First-principles data

With r2SCAN + T-matrix and Boltzmann transport, we obtain for interstitial H in AlSb (F-43m) (charge -1, no free-carrier scattering, 1e20 defects/cm³) (remark: this method missed its lab check on dopants that give free carriers; the defect's scattering is probably a little low) a lattice thermal conductivity at 300 K (with only the defect's force-constant change, as if it had no mass) of 27.4 W/(m K).
With PBEsol (partly with r2SCAN force constants) + T-matrix and Boltzmann transport, we obtain for interstitial Al in MgO (Fm-3m) (charge +3, no free-carrier scattering) (remark: the same calculation in r2SCAN missed its lab check on dopants that give free carriers; the defect's scattering is probably a little low) a lattice thermal conductivity at 300 K (1e17 defects/cm³) of 54.2 W/(m K), a lattice thermal conductivity at 300 K (1e18 defects/cm³) of 53.7 W/(m K), a lattice thermal conductivity at 300 K (1e19 defects/cm³) of 49.3 W/(m K), a lattice thermal conductivity at 300 K (1e20 defects/cm³) of 30.9 W/(m K) and a lattice thermal conductivity at 300 K (1e21 defects/cm³) of 12.7 W/(m K).
With HSE06 (partly with r2SCAN force constants) + T-matrix and Boltzmann transport, we obtain for $\mathrm{Sb_{Zn}}$ in ZnInGaO$_{4}$ (R3m, #160) (modeled as ordered, 1 x 10^20 defects per cm^3 of charge +3, ignoring phonon scattering by free carriers, mean over all directions) (remark: the same calculation in r2SCAN missed its lab check on dopants that give free carriers; the defect's scattering is probably a little low; the real, disordered material conducts heat much less well) a lattice thermal conductivity at 300 K (free paths limited by boundaries to 20 nm) of 4.66 W/(m K), a lattice thermal conductivity at 300 K (free paths limited by boundaries to 100 nm) of 7.53 W/(m K) and a lattice thermal conductivity at 300 K (free paths limited by boundaries to 1000 nm) of 12.3 W/(m K).
Calculations on $\mathrm{La_{Ga}}$ in monoclinic Ga$_{2}$O$_{3}$ (octahedral Ga position, charge q = 0, defect density 1e20 cm⁻³, isotropic average) with r2SCAN + T-matrix and Boltzmann transport (remark: this method missed its lab check) yield a lattice thermal conductivity at 300 K (free paths limited by boundaries to 20 nm) of 5.11 W/(m K), a lattice thermal conductivity at 300 K (free paths limited by boundaries to 100 nm) of 7.51 W/(m K) and a lattice thermal conductivity at 300 K (free paths limited by boundaries to 1000 nm) of 10.4 W/(m K).
With PBEsol (partly with r2SCAN force constants) + T-matrix and Boltzmann transport, we obtain for $\mathrm{Gd_{C}}$ in cubic diamond (C) (net charge -1 per defect, number density 1 x 10^20/cm^3, scattering by free charge carriers excluded) (remark: the same calculation in r2SCAN missed its lab check on dopants that give free carriers; from a small supercell, whose images affect the defect strongly) a lattice thermal conductivity at 300 K (free paths limited by boundaries to 20 nm) of 60.0 W/(m K), a lattice thermal conductivity at 300 K (free paths limited by boundaries to 100 nm) of 150 W/(m K) and a lattice thermal conductivity at 300 K (free paths limited by boundaries to 1000 nm) of 265 W/(m K).
With r2SCAN + T-matrix and Boltzmann transport, we obtain for $\mathrm{F_{i}}$ in 3C-SiC (F-43m, #216) (net charge -1 per defect, number density 1 x 10^20/cm^3, scattering by free charge carriers excluded) (remark: this method missed its lab check on dopants that give free carriers; the defect's scattering is probably a little low; may not be converged in the phonon mesh) a lattice thermal conductivity at 300 K (with only the defect's force-constant change, as if it had no mass) of 364 W/(m K).
With PBEsol (partly with r2SCAN force constants) + T-matrix and Boltzmann transport, we obtain for Ge on As's site in zinc-blende GaAs (F-43m) (charge -1, no free-carrier scattering, 1e20 defects/cm³) (remark: the same calculation in r2SCAN missed its lab check on dopants that give free carriers; the defect's scattering is probably a little low; the change in the bonds probably reaches beyond the atoms calculated) a lattice thermal conductivity at 300 K (free paths limited by boundaries to 20 nm) of 5.84 W/(m K), a lattice thermal conductivity at 300 K (free paths limited by boundaries to 100 nm) of 12.6 W/(m K) and a lattice thermal conductivity at 300 K (free paths limited by boundaries to 1000 nm) of 23.7 W/(m K).
Calculations on $\mathrm{Pt_{Ge}}$ in zinc-blende GeSi (ordered structure, neutral charge state, defect concentration 1×10²⁰ cm⁻³) with PBEsol (partly with r2SCAN force constants) + T-matrix and Boltzmann transport (remark: the same calculation in r2SCAN missed its lab check; rough, as its electronic state depends on the k-points; the real, disordered material conducts heat much less well; rough, as an atom is too loosely held to be harmonic; the force constants are rough) yield a lattice thermal conductivity at 300 K (free paths limited by boundaries to 20 nm) of 6.49 W/(m K), a lattice thermal conductivity at 300 K (free paths limited by boundaries to 100 nm) of 11.5 W/(m K) and a lattice thermal conductivity at 300 K (free paths limited by boundaries to 1000 nm) of 15.2 W/(m K).
Calculations on $\mathrm{Fe_{i}}$ in beta-Si$_{3}$N$_{4}$ (defect charge +1, spin moment 3 μ$_{B}$, concentration 1·10²⁰ cm⁻³, neglecting scattering by free electrons and holes) with r2SCAN + T-matrix and Boltzmann transport (remark: this method missed its lab check on dopants that give free carriers; the defect's scattering is probably a little low; leaves out scattering by the defect's spin or reorientation; this method makes the pure crystal's conductivity far too high) yield a lattice thermal conductivity at 300 K (perpendicular to c) of 98.8 W/(m K) and a lattice thermal conductivity at 300 K (along c) of 236 W/(m K).
Calculations on V on Sn's site in rutile SnO2 (P42/mnm) (charge +1, no free-carrier scattering, 1e20 defects/cm³, averaged over directions) with PBEsol (partly with r2SCAN force constants) + T-matrix and Boltzmann transport (remark: the same calculation in r2SCAN missed its lab check on dopants that give free carriers; the change in the bonds probably reaches beyond the atoms calculated) yield a lattice thermal conductivity at 300 K (with only the defect's mass change) of 34.6 W/(m K).
Calculations on $\mathrm{F_{O}}$ in bromellite (BeO) (direction-averaged, q = +1, n$_{def}$ = 1e20 cm⁻³, carrier-phonon scattering not included) with r2SCAN + T-matrix and Boltzmann transport (remark: this method missed its lab check on dopants that give free carriers; the defect's scattering is probably a little low) yield a lattice thermal conductivity at 300 K (free paths limited by boundaries to 20 nm) of 47.9 W/(m K), a lattice thermal conductivity at 300 K (free paths limited by boundaries to 100 nm) of 113 W/(m K) and a lattice thermal conductivity at 300 K (free paths limited by boundaries to 1000 nm) of 191 W/(m K).
With HSE06 (partly with r2SCAN force constants) + T-matrix and Boltzmann transport, we obtain for $\mathrm{Si_{Ga}}$ in GaP (net charge +1 per defect, number density 1 x 10^20/cm^3, scattering by free charge carriers excluded) (remark: the same calculation in r2SCAN missed its lab check on dopants that give free carriers) a lattice thermal conductivity at 300 K (with only the defect's mass change) of 84.8 W/(m K).
With HSE06 (partly with r2SCAN force constants) + T-matrix and Boltzmann transport, we obtain for $\mathrm{Si_{N}}$ in AlN (direction-averaged, q = -1, n$_{def}$ = 1e20 cm⁻³, carrier-phonon scattering not included) (remark: the same calculation in r2SCAN missed its lab check on dopants that give free carriers; the defect's scattering is probably a little low; the change in the bonds probably reaches beyond the atoms calculated) a lattice thermal conductivity at 300 K (with only the defect's force-constant change) of 152 W/(m K).
With PBEsol (partly with r2SCAN force constants) + T-matrix and Boltzmann transport, we obtain for $\mathrm{Al_{i}}$ in Si (net charge +1 per defect, number density 1 x 10^20/cm^3, scattering by free charge carriers excluded) (remark: the same calculation in r2SCAN missed its lab check on dopants that give free carriers; from a small supercell, whose images affect the defect strongly) a lattice thermal conductivity at 300 K (free paths limited by boundaries to 20 nm) of 12.0 W/(m K), a lattice thermal conductivity at 300 K (free paths limited by boundaries to 100 nm) of 23.5 W/(m K) and a lattice thermal conductivity at 300 K (free paths limited by boundaries to 1000 nm) of 42.5 W/(m K).
Calculations on Co on Al's site in alpha-Al2O3 (R-3c) (neutral, averaged over directions) with HSE06 (partly with r2SCAN force constants) + T-matrix and Boltzmann transport (remark: the same calculation in r2SCAN missed its lab check) yield a lattice thermal conductivity at 300 K (1e17 defects/cm³) of 37.3 W/(m K), a lattice thermal conductivity at 300 K (1e18 defects/cm³) of 37.3 W/(m K), a lattice thermal conductivity at 300 K (1e19 defects/cm³) of 37.1 W/(m K), a lattice thermal conductivity at 300 K (1e20 defects/cm³) of 35.0 W/(m K) and a lattice thermal conductivity at 300 K (1e21 defects/cm³) of 25.6 W/(m K).
Calculations on GaSb with PBEsol (partly with r2SCAN force constants) + Boltzmann transport (3- and 4-phonon and isotope scattering) (remark: the host's gap nearly or wholly closes in this functional; only informally compared with measurements) yield a lattice thermal conductivity at 300 K (free paths limited by boundaries to 20 nm) of 4.12 W/(m K), a lattice thermal conductivity at 300 K (free paths limited by boundaries to 100 nm) of 9.43 W/(m K) and a lattice thermal conductivity at 300 K (free paths limited by boundaries to 1000 nm) of 19.6 W/(m K).
With PBEsol (partly with r2SCAN force constants) + T-matrix and Boltzmann transport, we obtain for Sb on Zn's site in wurtzite ZnO (P63mc) (charge +3, no free-carrier scattering, 1e20 defects/cm³, averaged over directions) (remark: the same calculation in r2SCAN missed its lab check on dopants that give free carriers; the change in the bonds probably reaches beyond the atoms calculated) a lattice thermal conductivity at 300 K (with only the defect's mass change) of 38.5 W/(m K).
Calculations on Nb on Hf's site in monoclinic HfO2 (P21/c) (charge +1, no free-carrier scattering, 1e20 defects/cm³, axes a < b < c) with HSE06 (partly with r2SCAN force constants) + T-matrix and Boltzmann transport (remark: the same calculation in r2SCAN missed its lab check on dopants that give free carriers; the defect's scattering is probably a little low; the host's anharmonic force constants fit less well than usual) yield a lattice thermal conductivity at 300 K (along a) of 12.8 W/(m K), a lattice thermal conductivity at 300 K (along b) of 13.6 W/(m K) and a lattice thermal conductivity at 300 K (perpendicular to a and b) of 10.9 W/(m K).
Calculations on Al on In's site in bixbyite In2O3 (Ia-3) (S6-symmetric In site, charge +2, no free-carrier scattering, 1e20 defects/cm³) with HSE06 (partly with r2SCAN force constants) + T-matrix and Boltzmann transport (remark: the same calculation in r2SCAN missed its lab check on dopants that give free carriers; the defect's scattering is probably a little low; rough, as an atom is too loosely held to be harmonic) yield a lattice thermal conductivity at 300 K (free paths limited by boundaries to 20 nm) of 3.10 W/(m K), a lattice thermal conductivity at 300 K (free paths limited by boundaries to 100 nm) of 4.31 W/(m K) and a lattice thermal conductivity at 300 K (free paths limited by boundaries to 1000 nm) of 5.86 W/(m K).
With PBEsol (partly with r2SCAN force constants) + T-matrix and Boltzmann transport, we obtain for a vacancy on P's site in zinc-blende AlP (F-43m) (charge +1, no free-carrier scattering) (remark: the same calculation in r2SCAN missed its lab check on dopants that give free carriers; the defect's scattering is probably a little low; a lower structure may have been missed; this charge state may not be the stable one; rough, as an atom is too loosely held to be harmonic) a lattice thermal conductivity at 300 K (1e17 defects/cm³) of 82.0 W/(m K), a lattice thermal conductivity at 300 K (1e18 defects/cm³) of 77.5 W/(m K), a lattice thermal conductivity at 300 K (1e19 defects/cm³) of 59.5 W/(m K), a lattice thermal conductivity at 300 K (1e20 defects/cm³) of 28.8 W/(m K) and a lattice thermal conductivity at 300 K (1e21 defects/cm³) of 9.22 W/(m K).
Calculations on $\mathrm{H_{i}}$ in InP (net charge -1 per defect, number density 1 x 10^20/cm^3, scattering by free charge carriers excluded) with HSE06 (partly with r2SCAN force constants) + T-matrix and Boltzmann transport (remark: the same calculation in r2SCAN missed its lab check on dopants that give free carriers; the defect's scattering is probably a little low; rough, as an atom is too loosely held to be harmonic; rough, as it relaxed to another structure than r2SCAN's; that move may be an artifact of one k-point) yield a lattice thermal conductivity at 300 K (free paths limited by boundaries to 20 nm) of 3.91 W/(m K), a lattice thermal conductivity at 300 K (free paths limited by boundaries to 100 nm) of 8.40 W/(m K) and a lattice thermal conductivity at 300 K (free paths limited by boundaries to 1000 nm) of 14.7 W/(m K).